crystal & space group & case & theory & remark & result & lab value \\
\hline
ordered Ga0.5Al0.5Se0.5S0.5 & - & freestanding sheet, 180°-twisted bilayer, Se-on-S stacking & PET-MAD-S 1.6+D3(BJ) (machine-learned potential) & - & binding energy per unit area between the two layers 0.183 J/m2 & - \\
tetragonal LaCoGa2Bi & P4/mmm, no. 123 & - & r2SCAN & - & theoretical density 8.009 g/cm3; average nearest-neighbor distance 2.590 Å; a-axis lattice constant 4.713 Å; unit cell dimension c 5.098 Å; avg. distance from Ga to its 2 NNs 2.357 Å & - \\
tetragonal Fe3AlSiGe & P4/mmm, no. 123 & 1/1 SL & PET-OMat-S (machine-learned potential) & - & bulk modulus K 196 GPa & - \\
Sc3ZnN & Pm-3m & - & HISS & - & calculated energy band gap 0.00 eV & - \\
orthorhombic SnO & Pbcm, no. 57 & - & MGGAC & - & calculated energy band gap 1.89 eV & SnO (P4/nmm): band gap = 0.7 eV \\
Y2N & P63mc & - & r2SCAN & - & theoretical density 5.037 g/cm3; average nearest-neighbor distance 2.421 Å; a-axis lattice constant 3.516 Å; unit cell dimension c 11.82 Å; avg. distance from Y to its 3 NNs 2.429 Å & - \\
WPt4 & I4/m & - & PET-OMat-S (machine-learned potential) & - & cell volume per atom 15.5 Å³ per atom & - \\
Zr2CN & Pmmn & 2 + 2 superlattice & r2SCAN & - & theoretical density 6.873 g/cm3; average nearest-neighbor distance 2.306 Å; a-axis lattice constant 3.292 Å; unit-cell parameter b 4.641 Å; unit cell dimension c 6.593 Å; avg. distance from N to its 6 NNs 2.338 Å & - \\
rhombohedral Nb2Cd3Ir3 & R-3m, no. 166 & 2/2 SL & r2SCAN & - & formation enthalpy -0.12 eV per atom & - \\
monoclinic MnGaB & C2/m, no. 12 & - & r2SCAN & - & theoretical density 7.258 g/cm3; average nearest-neighbor distance 1.991 Å; a-axis lattice constant 7.468 Å; unit-cell parameter b 2.929 Å; lattice parameter β (conventional cell) 92.06 degrees & - \\
Fe3Ir & P63/mmc & - & r2SCAN & doubtful: a missing or small moment may come from starting with too little spin, or none & formation enthalpy 0.43 eV per atom & - \\
tetragonal FePdNi2 & P4/mmm, no. 123 & - & PBEsol & - & density of states N(E) averaged over approximately E_F ± 0.4 eV 0.927 states/eV per atom; spin polarisation near the Fermi level -60.42 %; highest spin magnetic moment among all atomic sites 2.992 μB; E_MCA (positive: easy axis, negative: easy plane) 0.022 meV per atom; magnetocrystalline anisotropy constant K (K > 0 for an easy axis) 0.302 MJ/m³; orbital magnetic moment μ_L of the most magnetic species 0.059 μB & - \\